Computed values

Er3Fe5O12 garnet by HSE06 (remark: 4f levels left out) -> calculated least direct gap 3.30 eV
O8 Si2 V3 (space group Pc, #7) by Boltzmann equation in r²SCAN+U -> share of the lattice thermal conductivity that is tunnelling between modes at 300 K by the Boltzmann equation in r2SCAN+U 3.00 %, mean width of the phonons, as a share of their frequency, at 300 K by the Boltzmann equation in r2SCAN+U 1.00 %
Cd3 Mn1 Te4 (space group Pmm2, #25) by PBEsol+U, on the structure from r²SCAN -> electronic permittivity 8.26
Ge1 Sc2 Te4(1 0 0) slab (space group C2/m, #12) by r²SCAN+rVV10 (remark: may be polar) -> surface energy 0.51 J/m²
Ga1 Pa1 Ru2 (space group P4/mmm, #123) by Eliashberg theory (on r²SCAN's linear response, with PBEsol's spin-orbit correction) -> Sommerfeld coefficient γ in r2SCAN, with any correction for spin-orbit coupling 2.51 mJ/(mol K²), superconducting temperature by anisotropic Eliashberg theory in r2SCAN, with any correction for spin-orbit coupling 0.0 K, electron-phonon coupling λ 0.20, superconducting temperature by isotropic Eliashberg theory in r2SCAN, with any correction for spin-orbit coupling 0.0 K, product of λ and the phonons' mean square energy in r2SCAN, with any correction for spin-orbit coupling 50 meV², logarithmic mean energy of the phonons that couple 12.5 meV
Cu2 Mg1 Sn1 Te4 (space group I-42m, #121) by HSE06 -> calculated band gap 0.91 eV
thortveitite-type In2Si2O7 by r²SCAN+rVV10 -> bulk modulus 173 GPa
Ga4 S1 Sb2 Sn1 (space group I-42m, #121) by r²SCAN+rVV10 -> volume 26.5 Å³ per atom
Be2 In1 Zr2 (space group P4/mbm, #127) by G0W0 from r²SCAN -> lifetime of electrons at 2 eV by G0W0 5.0 fs, inelastic mean free path of electrons at 2 eV by G0W0 1.6 nm, inelastic mean free path of electrons at 5 eV by G0W0 0.5 nm, lifetime of holes at 2 eV by G0W0 4.2 fs, inelastic mean free path of holes at 2 eV by G0W0 1.6 nm
Ba1 O6 Pb1 Si2 (space group Cmcm, #63) by r2SCAN (remark: without LO-TO splitting) -> highest zone-center phonon 1115 cm⁻¹
MgV2O5 (space group Cmcm) by r²SCAN+rVV10 -> density 3.43 g/cm³, energy above competing phases 54 meV/atom, cohesive energy 6.00 eV/atom
Al1 B1 W1(1 5 0) slab (space group Cmcm, #63) by r2SCAN -> surface energy 2.20 J/m²